{"formula": "V₃Al", "sg": "P4/mmm, tetragonal", "xc": "r2SCAN+rVV10", "density of states within about 0.2 eV of the Fermi energy [states/eV per atom]": 0.700, "average Fermi velocity [10⁵ m/s]": 2.940}
{"formula": "In4As3Sb", "sg": "P-4m2", "xc": "MS1", "average volume per atom [Å^3/atom]": 30.3}
{"formula": "gupeiite (Fe₃Si)", "xc": "r2SCAN+rVV10", "magnetic moment [μ_B/atom]": 1.64, "lab value": "saturation moment per atom 1.2 μB (DO3, extrapolated to 0 K)"}
{"formula": "CeIrAl₄Ga₂", "sg": "P4/mmm, tetragonal", "xc": "HSE12s", "calculated band-gap energy [eV]": 0.00}
{"formula": "SrPdPb₃", "sg": "I4mm, tetragonal", "xc": "DFT-PBEsol", "average volume per atom [Å^3/atom]": 28.5}
{"formula": "RuZrNbN₂", "sg": "R3m, rhombohedral", "case": "-1% [0001] uniaxial strain", "xc": "DFT-r2SCAN", "cell parameter a [Å]": 3.142, "length of lattice vector c [Å]": 21.76, "density [g/cm3]": 8.388, "average distance from each atom to its closest neighbor [Å]": 2.140, "shortest Ru–neighbor distance in the first coordination shell [Å]": 2.021, "longest Ru bond length in the first coordination shell [Å]": 2.021}
{"formula": "PuRhGa", "sg": "P6̄2m, hexagonal", "xc": "DFT-PBEsol", "remark": "not the ground state", "average volume per atom [Å^3/atom]": 18.2}
{"formula": "C₁₂H₈AgN₅O₃", "sg": "C2, monoclinic", "case": "pressure: 4 GPa", "xc": "HSE06+D3(BJ)", "remark": "doubtful", "directionally averaged hole effective mass (harmonic mean) [m0]": 3.975}